Crystal  Space group  Case  Method  Remark  Result
amorphous Si$_{3}$N$_{4}$ with surface densities of 4.3 NH$_{2}$ and 4.3 NH per nm²  -  reaction N-H* + MoO2Cl2 → N-MoO2Cl* + HCl at a full inhibitor layer of dichlorodimethylsilane (bound by SiMe2Cl2 + H* → SiC2H6Cl* + HCl; 2.6 per nm²), cell footprint 1.16 nm²  r2SCAN+rVV10  one patch of a glass that a learned potential made; the slab has a lower form  reacting Mo-N distance at the transition state 2.03 Å; reacting N-H distance at the transition state 1.66 Å; reacting Mo-Cl distance at the transition state 2.93 Å; reacting H-Cl distance at the transition state 1.37 Å
CHF3 adsorbed on bare β-Ga2O3(010)  -  coverage 0.73 per nm², intact  rev-vdW-DF2//r2SCAN+rVV10  not checked against measurements; the surface is metastable, as it has a lower form  adsorption energy, defined as E(adsorbate/surface) − E(surface) − E(free adsorbate) -0.44 eV
dissociative electron attachment to gas-phase CCl$_{2}$Br yielding CCl$_{2}$⁻ + Br  -  -  ωB97M-V//ωB97X-D3(BJ)  not checked against measurements  thermochemical threshold E$_{th}$(0 K) 0.59 eV
amorphous In-Ga-Zn-O (In:Ga:Zn = 2:1:1)  -  O atom (bonded to 2 In and 1 Ga; 3.56 Å from the defect) at an O vacancy holding two H (charge 0; as two H on metals; the missing O was bonded to 4 In; nearest metals In at 1.9 Å, In at 2.4 Å, In at 2.6 Å, In at 3.5 Å and In at 3.6 Å)  DFT (r2SCAN)  such values missed their lab check; a learned potential made the glass; includes a lasting rearrangement of the glass  nuclear quadrupole coupling constant C_Q of ¹⁷O 4.74 MHz; EFG asymmetry parameter η 0.43
m-HfO$_{2}$ (010) slab in vacuum (P21/c, 6 cation layers)  -  26 Å² surface cell, 2 HF added to each of the top and bottom faces  r2SCAN+rVV10  the same calculation in HSE06 missed its lab check; sensitive to the arrangement of H; the k-mesh can miss a band edge  E$_{vac}$ − E$_{VBM}$(bulk) averaged over both surfaces 7.55 eV
single Sn atom on free-standing graphene with a divacancy co-doped by N and O alternating over its 4 rim sites  -  at its adsorption site  r2SCAN+rVV10  -  Bader charge of Sn 1.35 e; Hirshfeld magnetic moment of Sn 0.00 μB; net spin moment 0 μB; minimum Sn–N distance 2.23 Å; minimum Sn–O distance 2.30 Å
Mo  Im$\bar{3}$m  foreign W atom on the (110) crystal face, (5 4 $\bar{1}$) vicinal slab, no reconstruction, steps ∥ [1$\bar{1}$1], terraces 11.5 Å across, 1 step-bound W adatom/8.1 Å of step  DFT (PBEsol)  converged only to about 0.04 eV  work function change relative to the clean surface -0.07 eV
gas-phase reaction CF3CHO → CF2CO + HF  -  -  CCSD(T)//PBE0-D3(BJ)  not checked against measurements  enthalpy of reaction at 298 K 194.3 kJ mol⁻¹